{"compound": "MoSi2-type PdTi2", "system": "substitutional Zr impurity at the Ti site, substituted fraction x = 1/18", "method": "DFT-r2SCAN", "average DOS within approximately ±0.4 eV of the Fermi level [states/eV per atom]": 0.698}
{"compound": "CoLa4Mg", "space_group": "F-43m", "system": "substitutional Ir impurity at the Co site, substituted fraction x = 1/4", "method": "DFT-r2SCAN", "unit-cell edge length a [Å]": 14.23, "average distance from the dopant site to its 6 nearest neighbors [Å]": 2.989, "relative change in volume per atom [%]": 1.118}
{"compound": "InGa4Bi", "space_group": "P6/mmm", "system": "(11-20) surface, 7.1 Å film", "method": "DFT-PBEsol", "calculated band gap Eg [eV]": 0.00}
{"compound": "Pt3V (0001)", "space_group": "P6_3/mmc", "system": "6.7-Å-thick slab", "method": "DFT-HSE06", "net spin moment [μB/atom]": 0.42}
{"compound": "N3NbTa2", "space_group": "P-6", "system": "substitutional Pb impurity at the Nb site, substituted fraction x = 1/6", "method": "DFT-PBEsol", "ΔE_sub [eV]": 8.01}
{"compound": "B2GaInN4", "space_group": "I-42m", "system": "neutral missing B atom, pure-element reservoirs, 32-atom supercell", "method": "PET-OMat-S (machine-learned potential)", "formation energy [eV]": 5.59}
{"compound": "CaGa2LaPd4", "space_group": "P-6m2", "method": "PET-OMAD-S (machine-learned potential)", "GH [GPa]": 25.62, "E_VRH [GPa]": 68.96, "elastic stiffness coefficient c11 [GPa]": 134.3, "elastic stiffness coefficient c12 [GPa]": 74.77, "elastic stiffness coefficient c13 [GPa]": 48.09, "elastic stiffness coefficient c33 [GPa]": 87.84}
{"compound": "CdPb2SnTe4", "space_group": "P4mm", "system": "substitutional P impurity at the Te site (next to 1 Cd, 1 Pb and 4 Sn), substituted fraction x = 1/16", "method": "DFT-PBEsol", "average DOS within approximately ±0.4 eV of the Fermi level [states/eV per atom]": 0.285}
{"compound": "ZrRhAs", "space_group": "F-43m", "system": "neutral Zr vacancy, 24-atom cell, from the pure elements", "method": "DFT-r2SCAN", "formation energy [eV]": 5.12}
{"compound": "M-YTaO4", "space_group": "C2/c", "system": "Ba substituting for Ta, 1 in 4", "method": "PBEsol+SOC", "net spin magnetisation per cell [Bohr magnetons]": 2.997, "maximum local spin moment [Bohr magnetons]": 0.460, "magnitude of the largest atomic orbital magnetic moment [Bohr magnetons]": 0.003}
{"compound": "Mg2Si", "space_group": "Pnma", "system": "substitutional Ga impurity at the Si site, substituted fraction x = 1/16", "method": "AM05", "remark": "doubtful: it includes the strain energy of another functional's geometry", "ΔE_sub [eV]": 0.16}
{"compound": "HfTa2Te8Zr", "space_group": "P-3m1", "system": "neutral missing Ta atom, 36-atom simulation cell", "method": "rVV10", "average DOS within approximately ±0.4 eV of the Fermi level [states/eV per atom]": 0.508}
{"compound": "Ba2FO3Y (100)", "space_group": "P4/nmm", "system": "8.7-Å-thick slab", "method": "DFT-r2SCAN", "γ_surf [J/m^2]": 0.67}
{"compound": "TiPt2", "space_group": "Immm", "system": "(010) surface, 7.5 Å film", "method": "r²SCAN+SOC", "remark": "doubtful: it includes the strain energy of another functional's geometry", "γ_surf [J/m^2]": 2.72}
{"compound": "CuHgInTe3 (010)", "space_group": "Cm", "system": "4.4-Å-thick slab", "method": "DFT-HSE06", "VBM depth below vacuum [eV]": 5.31}
{"compound": "Ga2In3PSb4 (11-20)", "space_group": "R3m", "system": "4.4-Å-thick slab", "method": "DFT-r2SCAN", "VBM depth below vacuum [eV]": 5.20}
{"compound": "L12 Fe3Pt", "space_group": "Pm-3m", "system": "substitutional Zn impurity at the Pt site, substituted fraction x = 1/8", "method": "r²SCAN+rVV10", "average DOS within approximately ±0.4 eV of the Fermi level [states/eV per atom]": 0.828, "spin polarization ratio near the Fermi energy [%]": -72.58, "net spin magnetisation per cell [Bohr magnetons]": 72.83, "maximum local spin moment [Bohr magnetons]": 3.067}
{"compound": "Au4CuPd3", "space_group": "Cmmm", "method": "PET-OMAD-S (machine-learned potential)", "polycrystalline transverse sound velocity [km/s]": 1.618, "Debye temperature from elastic constants [K]": 219.2}
{"compound": "CaNi2Sb2Zr (11-20)", "space_group": "R3m", "system": "8.7-Å-thick slab", "method": "DFT-r2SCAN", "γ_surf [J/m^2]": 1.33}
{"compound": "TiF2", "space_group": "Fm-3m", "method": "DFT-PBEsol", "unit-cell edge length a [Å]": 5.097, "ρ_calc [g cm⁻³]": 4.306, "mean nearest-neighbour distance [Å]": 2.207, "mean interatomic distance between fluorine and its 4 nearest neighbouring atoms [Å]": 2.207, "observed": "a = 5.156 Å (fluorite); TiF2 (phase not stated): density 3.79 g/cm³ (powder, 298 K)"}
{"compound": "Co6Ge2Si", "space_group": "P-62m", "system": "substitutional Ga impurity at the Ge site, substituted fraction x = 1/6", "method": "DFT-PBEsol", "average DOS within approximately ±0.4 eV of the Fermi level [states/eV per atom]": 1.267, "spin polarization ratio near the Fermi energy [%]": -51.02, "net spin magnetisation per cell [Bohr magnetons]": 15.44, "maximum local spin moment [Bohr magnetons]": 0.980}
{"compound": "Ba2BiKO5", "space_group": "Immm", "system": "substitutional S impurity at the O site (next to 1 Bi), substituted fraction x = 1/20", "method": "MS0", "remark": "doubtful: it includes the strain energy of another functional's geometry", "ΔE_sub [eV]": 1.78}
{"compound": "Pd4Ni4Pt", "space_group": "I4/mmm", "method": "DFT (LDA)", "net spin moment [μB/atom]": 0.50}
{"compound": "Pb7Se4Te3", "space_group": "Cm", "system": "neutral Se-on-Pb antisite (site 2 of 7), 42-atom simulation cell", "method": "DFT-r2SCAN", "net spin magnetisation per cell [Bohr magnetons]": 2, "maximum local spin moment [Bohr magnetons]": 0.616}
{"compound": "CdS3Zn2 (10-10)", "space_group": "P31m", "system": "11.7-Å-thick slab", "method": "BLYP+D3", "remark": "doubtful: it includes the strain energy of another functional's geometry", "γ_surf [J/m^2]": 0.73}
{"compound": "NbS5Te3W3", "space_group": "P3m1", "system": "substitutional Sb impurity at the Te site (site 1 of 3), substituted fraction x = 1/12", "method": "rev-vdW-DF2", "average DOS within approximately ±0.4 eV of the Fermi level [states/eV per atom]": 0.396}
{"compound": "AgCoRu6", "space_group": "P4/mmm", "system": "substitutional Au impurity at the Ag site, substituted fraction x = 1/4", "method": "HSE12s", "average DOS within approximately ±0.4 eV of the Fermi level [states/eV per atom]": 0.827}
{"compound": "Pb7S3Se4", "space_group": "C2/m", "system": "neutral missing Pb atom (next to 2 S and 4 Se), pure-element reservoirs, 28-atom supercell", "method": "LAK", "remark": "doubtful: it includes the strain energy of another functional's geometry", "formation energy [eV]": 2.57}
{"compound": "MoN2Ta (11-20)", "space_group": "P-6m2", "system": "4.3-Å-thick slab", "method": "optB88-vdW", "work function [eV]": 3.90}
{"compound": "Y2Au3AgGa4", "space_group": "P-4m2", "system": "neutral Au-on-Y antisite, 30-atom cell", "method": "DFT-r2SCAN", "average DOS within approximately ±0.4 eV of the Fermi level [states/eV per atom]": 0.401}
{"compound": "Ag4AlCdIn2La2", "space_group": "P4mm", "method": "WC", "remark": "doubtful: it includes the strain energy of another functional's geometry", "energy relative to the composition-weighted average of LaAg2AlIn and LaAg2CdIn in their P4/mmm forms [meV/atom]": 1.796}
{"compound": "Pt3Cu4", "space_group": "I4/mmm", "system": "(100) surface, 4.1 Å film", "method": "r²SCAN+SOC", "calculated band gap Eg [eV]": 0.00}